Simulation summary

C₉H₁₂O₅ in P1̄, No. 2 was studied in r2SCAN+rVV10, where its ⟨q_Bader⟩(C) equals 0.52 e, its ⟨q_Bader⟩(H) equals 0.11 e and its ⟨q_Bader⟩(O) equals -1.19 e.

Within r2SCAN+rVV10 shifted to the HSE06 gap, YSeBr in Pmmn, No. 59 is found to have an energy at which direct absorption first reaches 1 per micrometre of 3.80 eV, a theoretical onset energy in excess of the band gap Eg of 0.57 eV, an energy at which direct absorption first reaches 10 per micrometre of 3.91 eV, an α at 589 nm (direct transitions only) of 0.00 per μm and a η_max of an ideal 0.5 μm thick solar cell (direct transitions only) of 0.4 %.

In₅Se₆ in C2/m, No. 12 was studied in r2SCAN+rVV10, where its ⟨q_Bader⟩(In) equals 1.03 e and its ⟨q_Bader⟩(Se) equals -0.86 e.

Sc₆In₂N in Fm3̄m, No. 225 was studied in DFT-r2SCAN, where its C11 equals 113 GPa, its C12 equals 65.3 GPa and its C44 equals 62.6 GPa.

BaCu2Ge3O9·H2O in Cmcm was studied in r2SCAN+U, where its ⟨q_Bader⟩(Ba) equals 1.69 e, its ⟨q_Bader⟩(Cu) equals 1.23 e, its ⟨q_Bader⟩(Ge) equals 2.50 e, its ⟨q_Bader⟩(O) equals -1.29 e and its ⟨q_Bader⟩(H) equals 0.63 e.

Within DFT-r2SCAN, ScTi₂Ni₄Ge₄ in Immm, No. 71 is found to have an avg. Bader vol. (Sc) of 11.1 Å3, an avg. Bader vol. (Ti) of 10.4 Å3, an avg. Bader vol. (Ni) of 13.1 Å3 and an avg. Bader vol. (Ge) of 17.6 Å3.

K₂NiS₂ in Immm, No. 71 was studied in DFT-r2SCAN, where its valence-band separation Ev1 − Ev2 equals 0.64 eV.

CeOs₄B₄ in P4₂/n, No. 86 was studied in DFT-r2SCAN, where its heat of formation equals -0.47 eV atom⁻¹.

TiCr2B2 in I4/mmm was studied in DFT-r2SCAN, where its avg. Bader vol. (Ti) equals 8.9 Å3, its avg. Bader vol. (Cr) equals 10.0 Å3 and its avg. Bader vol. (B) equals 10.4 Å3.

CaIn₅Ga in P4/mmm, No. 123 was studied in DFT-r2SCAN, where its ⟨q_Bader⟩(Ca) equals 1.32 e, its ⟨q_Bader⟩(In) equals -0.21 e and its ⟨q_Bader⟩(Ga) equals -0.29 e.

BeThN₂ in Cmcm, No. 63 was studied in DFT-r2SCAN, where its principal EFG component Vzz at the Be site equals -0.45 ×10²¹ V/m², its (Vxx − Vyy)/Vzz at the Be site equals 0.67, its magnitude of the Be quadrupole coupling constant equals 0.574 MHz, its highest pure quadrupole resonance frequency of beryllium equals 0.308 MHz, its principal EFG component Vzz at the Th site equals -8.40 ×10²¹ V/m² and its (Vxx − Vyy)/Vzz at the Th site equals 0.92.

Cr(PO₄)F in C2/c, No. 15 was studied in r2SCAN+U, where its Curie temperature equals 35 K, its mean-field transition temperature TMF equals 50 K, its paramagnetic Curie temperature θp equals 50 K, its bandwidth of the spin-wave dispersion equals 25 meV, its spin-wave stiffness constant D equals 48 meV Å² and its exchange stiffness equals 0.47 pJ/m.